DFT results

According to HLE17, neutral P on the Te site (P_Te) (site 2 of 2) in Y₄SnPTe₂ in P2/m, no. 10 (32-atom simulation cell) has a density of states within about 0.4 eV of the Fermi energy of 0.302 states/eV per atom.
According to PBEsol, a neutral Te interstitial in TiTe in I41md (36-atom cell, Te-rich) has a formation energy E_f of 5.41 eV.
At the LAK level, the (010) surface plane of Ag₂ClBr in Fmm2, no. 42 (d_slab = 5.9 Å) shows an ionisation energy of 6.28 eV.
According to r2SCAN+SOC, the (112̄0) surface plane of Zr₂PbC MAX phase (d_slab = 8.4 Å) (remark: doubtful: it includes the strain energy of another functional's geometry) has a surface energy per unit area of 1.82 J m⁻².
At the HSE03 level, Zn substituting for Co in SrY3Co in R-3m (1 in 7) shows a density of states within about 0.4 eV of the Fermi energy of 1.099 states/eV per atom.
According to HSE03, the (110) surface plane of Mg₂ZnN₂ in I4/mmm, no. 139 (d_slab = 11.1 Å) has an ionisation energy of 4.74 eV.
At the r2SCAN+D4 level, a neutral Sr vacancy (V_Sr) (10-fold site) in Sr₃AlO₄H in I4/mcm, no. 140 (36-atom simulation cell) (remark: doubtful: the moment doesn't fit the electron count, so bands are partly filled on this k-mesh) shows a total spin magnetic moment of the cell of 1.803 μ_B and a largest local spin magnetic moment μ_spin of 0.171 μ_B.
At the PBEsol level, Sr₃Ag₈In₃ in C2/m, no. 12 shows a density of states within about 0.4 eV of the Fermi energy of 0.447 states/eV per atom.
According to PET-MAD-S 1.6 (machine-learned potential), a neutral Ga vacancy in TiRhPdGa in I-4m2 (32-atom cell, from the pure elements) has a formation energy E_f of 2.23 eV.
According to PET-MAD-S 1.6 (machine-learned potential), Ag₂Sn₃SiAs₆ in P1, no. 1 has a formation energy of -0.01 eV atom⁻¹.
At the r2SCAN level, the (11-20) surface of KCdBiCl6 in P312 (13.8 Å film) shows a mean NN distance of 2.628 angstrom, a vertical distance between the film's topmost and bottommost nuclei of 12.80 angstrom and a shortest interatomic distance of 2.398 angstrom.
According to PET-MAD-S 1.6 (machine-learned potential), RaAg₂SnSe₄ in I222, no. 23 has a G_VRH of 11.72 GPa, a Young's modulus E in the Hill approximation of 31.32 GPa, a Hill-averaged Poisson ratio of 0.337, a longitudinal wave velocity of the polycrystalline aggregate of 2.802 km/s, a shear sound speed (polycrystalline) of 1.391 km/s and a Θ_D (elastic) of 149.5 K.
At the PBEsol level, a Sn atom occupying a Sc lattice site (Sn_Sc) (site 1 of 3) in ScInN₂ in P3m1, no. 156 (sublattice concentration 1/9) shows a computed widest gap in the density of states around E_F of 0.631 eV and a computed ε(lowest unoccupied) − ε(highest occupied) of 0.000 eV.
At the PBEsol level, BiSb₃O₂S₄ in Cm, no. 8 shows a formation energy of -0.61 eV atom⁻¹.
According to PBEsol, the (100) surface plane of CsCo₂P₂ in I4/mmm, no. 139 (d_slab = 3.6 Å) has a density of states within about 0.2 eV of the Fermi energy of 1.128 states/eV per atom.
At the HSE06@PBE level, a neutral O interstitial (Oᵢ) in NaAuO₂ in P2₁/m, no. 11 (32-atom simulation cell) shows a computed widest gap in the density of states around E_F of 2.991 eV and a computed ε(lowest unoccupied) − ε(highest occupied) of 2.991 eV.
At the PBEsol level, neutral Al on the Sn site (Al_Sn) (4-fold site) in La₂Ir₄AlSn₃ in P4̄m2, no. 115 (relative to the pure elements, supercell of 30 atoms) shows a formation energy E_f of -0.58 eV.
According to PET-MAD-S 1.6 (machine-learned potential), a neutral Sr vacancy (V_Sr) in Sr₂Pd₄Zn₃In in P4̄m2, no. 115 (relative to the pure elements, supercell of 30 atoms) has a formation energy E_f of 3.38 eV.
At the r2SCAN-L level, SrLaAgIn in F4̄3m, no. 216 shows a density of states within about 0.2 eV of the Fermi energy of 0.755 states/eV per atom and a Fermi velocity averaged over the Fermi surface of 3.915 10⁵ m/s.
At the HSE06 level, Ca₃YZr₂N₆ in C2/m, no. 12 shows a density of states within about 0.4 eV of the Fermi energy of 0.463 states/eV per atom.
At the HSE06 level, a La atom occupying a Ca lattice site (La_Ca) in kutnohorite CaMnC₂O₆ (sublattice concentration 1/4) (remark: doubtful: it includes the strain energy of another functional's geometry) shows a ΔE_sub of 2.21 eV.
At the LDA level, a Se atom occupying a Cl lattice site (Se_Cl) in CsO₃Cl in R3m, no. 160 (sublattice concentration 1/7) shows a total spin magnetic moment of the cell of 1 μ_B and a largest local spin magnetic moment μ_spin of 0.237 μ_B.
At the HSE06 level, the (001) surface of CaCuO2 in Cmcm (5.7 Å film) shows a density of states within about 0.2 eV of the Fermi energy of 0.590 states/eV per atom.
At the HSE06 level, a neutral S vacancy (V_S) (site 1 of 4) in pseudo-hollandite TlCr₅S₈ (28-atom simulation cell) (remark: not the ground state) shows a computed widest gap in the density of states around E_F of 0.677 eV, a computed ε(lowest unoccupied) − ε(highest occupied) of 0.238 eV, a total spin magnetic moment of the cell of 32 μ_B and a largest local spin magnetic moment μ_spin of 3.331 μ_B.